Simulation summary

With DFT-LDA, we obtain for Rh$_3$GdB [#221] (under uniaxial strain of -3.6% in the [001] direction) a density of states N(E) averaged over approximately E$_F$ ± 0.2 eV of 0.677 states/eV per atom, a degree of spin polarisation around E$_F$ of 0.11 % and a largest on-site spin moment of 6.907 μB. With PET-OMat-S (machine-learned potential), we obtain for Ruddlesden-Popper Sr2ZrO4 [I4/mmm] (-4.5% biaxial strain in the (001) plane) a volume per atom of 14.8 Å³ per atom.